Crystal  System  Functional  Remark  Mean O 1s ΔBE (initial state, same atoms, defective minus defect-free) [eV]
low-density amorphous InGaZnO₄ (4.75 g/cm³)  14 O atoms (those within 4 Å of the defect) at interstitial H (charge -1; as H on metal; nearest metals In at 1.8 Å, Ga at 2.8 Å, In at 3.1 Å, In at 3.1 Å and Zn at 3.2 Å)  DFT (r2SCAN)  not checked against measurements; a learned potential made the glass; usually not the lowest form at this charge; without the cell's charged background, about 0.2 eV higher per unit of positive charge  -0.21